DFT results

compound, symmetry, case, method, remark, "transverse orbital magnetoresistance Δρ/ρ (averaged over three axes, with field times mean free path at 100 T nm) [%]", "transverse orbital magnetoresistance Δρ/ρ (averaged over three axes, with field times mean free path at 1000 T nm) [%]", "longitudinal orbital magnetoresistance Δρ/ρ (averaged over three axes, with field times mean free path at 100 T nm) [%]", "longitudinal orbital magnetoresistance Δρ/ρ (averaged over three axes, with field times mean free path at 1000 T nm) [%]"
orthorhombic titanium palladium germanide TiPdGe, Pnma, "relaxed using the r2SCAN functional, b the shortest axis and c the longest", r²SCAN + spin-orbit coupling + Boltzmann transport with a constant mean free path, "not checked against measurements; its Fermi surface is small, so slight doping could change this greatly", 6.2, 210, 0.84, 12
orthorhombic titanium platinum silicide TiPtSi, Pnma, "relaxed using the r2SCAN functional, b the shortest axis and c the longest", r²SCAN + Boltzmann transport with a constant mean free path, not checked against measurements, 4.2, 170, 0.91, 18
orthorhombic intermetallic NbNi₃, Pmmn, "DFT-r2SCAN optimised structure, a_0 < c_0 < b_0", r²SCAN + spin-orbit coupling + Boltzmann transport with a constant mean free path, not checked against measurements, 1.2, 38, 0.32, 7.4
hexagonal lithium cobalt germanide LiCo₆Ge₆, P6/mmm, crystal structure from r2SCAN, PBEsol + Boltzmann transport with a constant mean free path, not checked against measurements, 2.4, 44, 1.6, 26
Sc3P, Pnma, "r2SCAN structure, axes c < a < b", PBEsol + Boltzmann transport with a constant mean free path, not checked against measurements, 3.6, 89, 1.4, 18
Li8Pb3, R-3m, r2SCAN structure, PBEsol + Boltzmann transport with a constant mean free path, not checked against measurements, 2.1, 54, 0.70, 24
orthorhombic intermetallic Y₂Al, Pnma, "relaxed using the r2SCAN functional, b the shortest axis and c the longest", PBEsol + Boltzmann transport with a constant mean free path, not checked against measurements, 2.0, 45, 0.76, 11
PtAg3, Pm-3m, r2SCAN structure, HSE06 + Boltzmann transport with a constant mean free path, not checked against measurements, 1.6, 24, 0.20, 3.1
orthorhombic intermetallic LuSn₂, Cmcm, "DFT-r2SCAN optimised structure, c_0 < a_0 < b_0", HSE06 + Boltzmann transport with a constant mean free path, not checked against measurements, 2.0, 48, 1.1, 23
tetragonal intermetallic Y₅Ni₂Bi, I4/mcm, crystal structure from r2SCAN, PBEsol + Boltzmann transport with a constant mean free path, not checked against measurements, 5.3, 110, 2.8, 37
monoclinic scandium rhodium carbide Sc₃RhC₄, C2/m, "DFT-r2SCAN optimised structure, c_0 < a_0 < b_0", r²SCAN + spin-orbit coupling + Boltzmann transport with a constant mean free path, not checked against measurements, 3.6, 73, 1.4, 18
tetragonal barium palladium phosphide BaPd₂P₄, I4/mmm, crystal structure from r2SCAN, r²SCAN + spin-orbit coupling + Boltzmann transport with a constant mean free path, not checked against measurements, 2.9, 86, 0.86, 20
tetragonal Pt₂Si (diplatinum silicide), I4/mmm, crystal structure from r2SCAN, LAK + Boltzmann transport with a constant mean free path, not checked against measurements, 0.79, 22, 0.28, 10
Hf3Ni4Ge4, Immm, "r2SCAN structure, axes a < b < c", r²SCAN + Boltzmann transport with a constant mean free path, not checked against measurements, 2.0, 65, 0.58, 11
orthorhombic intermetallic ScPtZn, Cmcm, "DFT-r2SCAN optimised structure, a_0 < c_0 < b_0", r²SCAN + Boltzmann transport with a constant mean free path, not checked against measurements, 1.4, 35, 0.70, 19
La2IrIn8, P4/mmm, r2SCAN structure, PBEsol + Boltzmann transport with a constant mean free path, not checked against measurements, 4.0, 79, 1.8, 24
orthorhombic lutetium cobalt germanide LuCoGe₂, Cmcm, "DFT-r2SCAN optimised structure, a_0 < c_0 < b_0", r²SCAN + Boltzmann transport with a constant mean free path, not checked against measurements, 1.5, 38, 0.76, 17
D022 Al3Ti, I4/mmm, r2SCAN structure, r²SCAN + Boltzmann transport with a constant mean free path, not checked against measurements, 0.54, 22, 0.23, 8.4
orthorhombic intermetallic CaPdAl, Pbcm, "DFT-r2SCAN optimised structure, c_0 < a_0 < b_0", HSE06 + Boltzmann transport with a constant mean free path, not checked against measurements, 1.8, 51, 0.55, 11
MnP-type zirconium monotelluride, -, "relaxed using the r2SCAN functional, b the shortest axis and a the longest", r²SCAN + Boltzmann transport with a constant mean free path, not checked against measurements, 2.0, 84, 1.0, 26
TaNi2Te3, P21/m, "r2SCAN structure, axes b < a < c", r²SCAN + Boltzmann transport with a constant mean free path, "not checked against measurements; without dispersion, so weakly bound layers or chains may lie too far apart", 3.0, 76, 2.3, 47
monoclinic platinum bismuth iodide Pt₅Bi₈I₃, C2/m, "relaxed using the r2SCAN functional, b the shortest axis and a the longest", r²SCAN + spin-orbit coupling + Boltzmann transport with a constant mean free path, "not checked against measurements; without dispersion, so weakly bound layers or chains may lie too far apart", 1.9, 81, 0.89, 25
C15 ScIr₂, -, crystal structure from r2SCAN, PBEsol + Boltzmann transport with a constant mean free path, not checked against measurements; the lattice has imaginary phonons at 295 K in one or more functionals, 4.6, 94, 1.4, 17
rock-salt AgF, Fm-3m, r2SCAN structure, r²SCAN + Boltzmann transport with a constant mean free path, "not checked against measurements; its Fermi surface is small, so slight doping could change this greatly; it has a gap, or nearly one, in some functional, so may be no metal; the lattice has imaginary phonons at 295 K in one or more functionals", 2.2, 81, 0.12, 1.3
MgZn2-type KPb₂, -, crystal structure from r2SCAN, PBEsol + Boltzmann transport with a constant mean free path, not checked against measurements, 2.5, 58, 0.76, 15
orthorhombic intermetallic CaNiIn₂, Cmcm, "DFT-r2SCAN optimised structure, a_0 < c_0 < b_0", r²SCAN + Boltzmann transport with a constant mean free path, not checked against measurements, 2.3, 50, 0.72, 17
cubic lutetium nickel silicide Lu₃Ni₆Si₂, Im3̄m, crystal structure from r2SCAN, r²SCAN + spin-orbit coupling + Boltzmann transport with a constant mean free path, not checked against measurements, 4.4, 130, 1.0, 11
hexagonal intermetallic Na₂AuSn₃, P6₃/mmc, crystal structure from r2SCAN, r²SCAN + spin-orbit coupling + Boltzmann transport with a constant mean free path, not checked against measurements, 6.4, 150, 3.1, 40
orthorhombic yttrium cobalt silicide YCoSi₂, Cmcm, "DFT-r2SCAN optimised structure, c_0 < a_0 < b_0", PBEsol + Boltzmann transport with a constant mean free path, not checked against measurements, 1.3, 38, 0.65, 15
tetragonal tantalum selenide Ta₂Se, P4/nmm, crystal structure from r2SCAN, PBEsol + Boltzmann transport with a constant mean free path, "not checked against measurements; without dispersion, so weakly bound layers or chains may lie too far apart", 2.3, 69, 0.68, 15
Y3Cu4Si4, Immm, "r2SCAN structure, axes a < b < c", HSE06 + Boltzmann transport with a constant mean free path, not checked against measurements, 1.3, 35, 0.48, 10
orthorhombic intermetallic Y₃Ir, Pnma, "DFT-r2SCAN optimised structure, c_0 < a_0 < b_0", r²SCAN + Boltzmann transport with a constant mean free path, not checked against measurements, 4.8, 100, 2.2, 33